Calculated properties

r2SCAN run on near-interface H interstitial in the o-Hf0.5Zr0.5O2(100)/a-SiO2 stack, 6.2 Å into the orthorhombic Hf0.5Zr0.5O2 from interface 2, bonded to 1 O at charge +1, bonded to 1 Hf + 1 Zr at charge -1 (remark: one site in one model; a metastable level in HSE06; the H stays a proton, with its electrons on the stack's own atoms; its depth differs with its charge; the same calculation in HSE06 missed its lab check) finished: trap energy above the o-Hf0.5Zr0.5O2 valence band maximum, +1/0 transition = 4.40 eV